First-principles data

According to DFT-PBEsol, a surface step running in the [011] direction on the (100) facet with aluminum termination of cubic ruthenium monoaluminide (space group Pm-3m, No. 221) (unreconstructed, one layer high, from the vicinal (3 -1 1) surface with terraces 6.3 Å wide, second lowest-energy edge termination in PBEsol at midway chemical potentials, whose least coordinated atom is Al with 4 neighbours, with 1 more Al atom per period than the crystal and its terraces would have, for the Al atom with 13 neighbours within 3.09 Å) has an outward relaxation perpendicular to the vicinal surface relative to the bulk-terminated position of -0.03 Å and a mean bond-length relaxation (d − d_bulk)/d_bulk of -0.5 %.

At the DFT-PBEsol level, a kink in the A-type step on the (111) surface of cubic copper (space group Fm-3m, No. 225) (unreconstructed, from the vicinal (659) surface with kinks 8.8 Å apart and terraces 8.3 Å wide, for the Cu atom with 11 neighbours within 3.03 Å) shows an outward relaxation perpendicular to the vicinal surface relative to the bulk-terminated position of 0.03 Å, a mean bond-length relaxation (d − d_bulk)/d_bulk of -0.3 % and a centroid of the occupied d-projected DOS with respect to E_F of -2.82 eV.

At the DFT-r2SCAN level, the (111) surface of RhAl (space group Pm-3m) (15.5 Å slab, relaxed in the 1×1 cell, cut between atomic planes 0.86 Å apart, with Al outermost on one side and Rh on the other, on the side cut with Al outermost, for the Rh atom 0.85 Å below the outermost atom) shows an outward relaxation relative to the bulk-terminated position of -0.09 Å, a magnitude of the lateral shift from the unrelaxed bulk position of 0.00 Å, a q_Bader of -2.69 e and a shortest Rh-Al interatomic distance of 2.477 Å.

At the DFT-r2SCAN level, the (100) surface of Rh (space group Fm-3m) (17.1 Å slab, relaxed in the 1×1 cell, cut between atomic planes 1.90 Å apart, for the Rh atom 1.81 Å below the outermost atom) shows an outward relaxation relative to the bulk-terminated position of 0.02 Å, a magnitude of the lateral shift from the unrelaxed bulk position of 0.00 Å, a q_Bader of 0.05 e and a minimum Rh-Rh distance of 2.627 Å.

According to DFT-PBEsol, the open step edge parallel to [11-2] between (111) terraces of nickel disilicide (fluorite structure, unreconstructed, terrace ending in a whole Si-Ni-Si layer, one layer high, from the vicinal (132) surface with terraces 7.6 Å wide, third lowest-energy edge termination in PBEsol at midway chemical potentials, whose least coordinated atom is Ni with 4 neighbours, with 1 fewer Si atom per period than the crystal and its terraces would have, for the Ni atom with 4 neighbours within 2.80 Å) has an outward relaxation perpendicular to the vicinal surface relative to the bulk-terminated position of -0.21 Å, a mean bond-length relaxation (d − d_bulk)/d_bulk of -4.8 % and a centroid of the occupied d-projected DOS with respect to E_F of -2.29 eV.

According to DFT-r2SCAN, cubic calcium difluoride(311) surface (space group Fm-3m, No. 225) (fluorite-type structure, 16.4 Å slab, relaxed in the 1×1 cell, a corrugated cut whose sides interlock by 0.82 Å, with F outermost on both sides, for the F atom 1.51 Å below the outermost atom) has an outward relaxation relative to the bulk-terminated position of -0.03 Å, a magnitude of the lateral shift from the unrelaxed bulk position of 0.11 Å, a q_Bader of -0.85 e and a shortest F-Ca interatomic distance of 2.272 Å.

At the DFT-r2SCAN level, cubic titanium(III) nitride(311) surface (space group Fm-3m, No. 225) (15.3 Å slab, relaxed in the 1×1 cell, cut between atomic planes 0.64 Å apart, with N outermost on one side and Ti on the other, on the side cut with N outermost, for the Ti atom 0.54 Å below the outermost atom) (remark: r2SCAN probably overstates the clean faces' magnetism) shows an outward relaxation relative to the bulk-terminated position of -0.10 Å, a magnitude of the lateral shift from the unrelaxed bulk position of 0.08 Å, a q_Bader of 1.95 e, a shortest Ti-N interatomic distance of 1.909 Å and an atomic magnetic moment of 0.00 Bohr magnetons.

According to DFT-PBEsol, the open step edge parallel to [11-2] between (111) terraces of cobalt disilicide (fluorite structure, unreconstructed, terrace ending in a whole Si-Co-Si layer, one layer high, from the vicinal (132) surface with terraces 7.5 Å wide, second lowest-energy edge termination in PBEsol at midway chemical potentials, whose least coordinated atom is Si with 5 neighbours, stoichiometric, for the Si atom with 6 neighbours within 2.76 Å) has an outward relaxation perpendicular to the vicinal surface relative to the bulk-terminated position of -0.17 Å and a mean bond-length relaxation (d − d_bulk)/d_bulk of -2.9 %.

According to DFT-r2SCAN, the (111) surface of TaC (space group Fm-3m) (15.5 Å slab, relaxed in the 1×1 cell, cut between atomic planes 1.29 Å apart, with C outermost on one side and Ta on the other, on the side cut with C outermost, for the outermost C atom) has an outward relaxation relative to the bulk-terminated position of -0.19 Å, a magnitude of the lateral shift from the unrelaxed bulk position of 0.00 Å, a q_Bader of -1.28 e and a shortest C-Ta interatomic distance of 2.051 Å.

At the DFT-r2SCAN level, hexagonal elemental ruthenium(01-12) surface (space group P6_3/mmc, No. 194) (15.8 Å slab, relaxed in the 1×1 cell, cut between atomic planes 0.53 Å apart, for the outermost Ru atom) shows an outward relaxation relative to the bulk-terminated position of -0.14 Å, a magnitude of the lateral shift from the unrelaxed bulk position of 0.01 Å, a q_Bader of -0.08 e and a minimum Ru-Ru distance of 2.477 Å.

According to DFT-PBEsol, the step along [1-10] on the (110) surface of WSi2 (C11b structure, unreconstructed, one layer high, from the vicinal (3 3 -2) surface with terraces 11.7 Å wide, second lowest-energy edge termination in PBEsol at midway chemical potentials, whose least coordinated atom is Si with 5 neighbours, stoichiometric, mean over the Si atoms with 9 neighbours within 3.13 Å) has an outward relaxation perpendicular to the vicinal surface relative to the bulk-terminated position of 0.10 Å and a mean bond-length relaxation (d − d_bulk)/d_bulk of 1.0 %.

At the DFT-PBEsol level, a surface step running in the [011] direction on the (100) facet with aluminum termination of cubic nickel monoaluminide (space group Pm-3m, No. 221) (unreconstructed, one layer high, from the vicinal (5 -1 1) surface with terraces 10.1 Å wide, third lowest-energy edge termination in PBEsol at midway chemical potentials, whose least coordinated atom is Al with 4 neighbours, with 1 more Al atom per period than the crystal and its terraces would have, for the Al atom with 11 neighbours within 2.98 Å) shows an outward relaxation perpendicular to the vicinal surface relative to the bulk-terminated position of -0.04 Å and a mean bond-length relaxation (d − d_bulk)/d_bulk of -1.4 %.

At the DFT-r2SCAN level, cubic magnesium monoxide(311) surface (space group Fm-3m, No. 225) (16.4 Å slab, relaxed in the 1×1 cell, cut between atomic planes 0.63 Å apart, with O outermost on one side and Mg on the other, on the side cut with Mg outermost, for the Mg atom 1.28 Å below the outermost atom) (remark: may depend on the slab's thickness) shows an outward relaxation relative to the bulk-terminated position of -0.01 Å, a magnitude of the lateral shift from the unrelaxed bulk position of 0.00 Å, a q_Bader of 1.65 e, a shortest Mg-O interatomic distance of 2.066 Å and an atomic magnetic moment of 0.00 Bohr magnetons.

According to DFT-PBEsol, the step running along the [1-10] direction on the (110) facet of moly disilicide (C11b structure, unreconstructed, one layer high, from the vicinal (1 1 -1) surface with terraces 7.8 Å wide, third lowest-energy edge termination in PBEsol at midway chemical potentials, whose least coordinated atom is Mo with 5 neighbours, with 1 fewer Si atom per period than the crystal and its terraces would have, for the Mo atom with 5 neighbours within 3.13 Å) has an outward relaxation perpendicular to the vicinal surface relative to the bulk-terminated position of -0.13 Å, a mean bond-length relaxation (d − d_bulk)/d_bulk of -3.9 % and a centroid of the occupied d-projected DOS with respect to E_F of -1.92 eV.

At the DFT-r2SCAN level, the (100) surface of Pt (space group Fm-3m) (15.8 Å slab, relaxed in the 1×1 cell, cut between atomic planes 1.97 Å apart, for the Pt atom 1.91 Å below the outermost atom) (remark: a lower, probably false magnetic state was set aside) shows an outward relaxation relative to the bulk-terminated position of -0.01 Å, a magnitude of the lateral shift from the unrelaxed bulk position of 0.00 Å, a q_Bader of 0.06 e and a minimum Pt-Pt distance of 2.745 Å.

According to DFT-PBEsol, the open step edge parallel to [11-2] between (111) terraces of scandium trialuminide (L12 structure, unreconstructed, one layer high, from the vicinal (243) surface with terraces 8.6 Å wide, lowest-energy edge termination in PBEsol at midway chemical potentials, whose least coordinated atom is Sc with 6 neighbours, with 0.33 more Sc atoms per period than the crystal and its terraces would have, for the Al atom with 6 neighbours within 3.46 Å) has an outward relaxation perpendicular to the vicinal surface relative to the bulk-terminated position of -0.16 Å and a mean bond-length relaxation (d − d_bulk)/d_bulk of -2.4 %.